## Hf₀.₅Zr₀.₅O₂ + 6.25 at.% Si (cation basis), orthorhombic Pbca, antipolar, coherent with the (111) plane of the polar phase at +1% biaxial strain, in its own most stable orientation, one SQS supercell (Hf₁₅Zr₁₅Si₂O₆₄)
r2SCAN+rVV10 results
remark: not checked against measurements; the monoclinic phase is strongly distorted
energy relative to the monoclinic film: -8.3 meV per formula unit

## HfO₂:Al (Pca2₁, 6.25% cation-site substitution, 1.56% of O sites vacant for charge balance), coherent with the (111) plane of the polar phase at +3% biaxial strain, in its own most stable orientation, one SQS supercell (Hf₃₀Al₂O₆₃)
DFT-r2SCAN results
remark: not checked against measurements; the best-oriented polar phase is strongly distorted
energy relative to the monoclinic film: 50.1 meV per formula unit

## tetragonal (P42/nmc) Hf0.5Zr0.5O2 with Ga on 6.25% of the cation sites and compensating vacancies on 1.56% of the O sites, clamped to the polar phase's (111) plane at -2% biaxial strain, in its own lowest orientation, one quasi-random Hf15Zr15Ga2O63 cell
r2SCAN+rVV10 results
remark: this method missed its lab check; the monoclinic phase is strongly distorted; the tetragonal cell is distorted, and is tetragonal only on average
energy relative to the monoclinic film: -23.3 meV per formula unit

## ZrO₂ + 6.25 at.% Si (cation basis), orthorhombic Pbca, antipolar, coherent with the (001) plane of the polar phase at +1% biaxial strain, in its own most stable orientation, one SQS supercell (Zr₃₀Si₂O₆₄)
DFT (LDA) results
remark: not checked against measurements
energy relative to the monoclinic film: 61.2 meV per formula unit